DFT results

Q: What does r2SCAN+rVV10 give for the reaction O-[C3H9Si]* + Hf(MeCp)2Me(OMe) → O-Hf(MeCp)2(OMe)* + [C3H9Si]Me (Hf(MeCp)2Me(OMe) = methoxo(methyl)bis(methylcyclopentadienyl)hafnium) at a full inhibitor layer of (dimethylamino)trimethylsilane (bound by SiMe3(NMe2) + H* → SiC3H9* + C2H7N; 2.8 per nm²) on a-SiO$_{2}$ (4.1 OH/nm²) (1.45 nm² supercell) (remark: not checked against measurements; from a constrained structure, not a true saddle; one patch of a glass that a learned potential made; the slab has a lower form)?
A: The transition-state energy (relative to the separated reactants) is 3.06 eV and the activation barrier (from the adsorbed state) is 3.76 eV.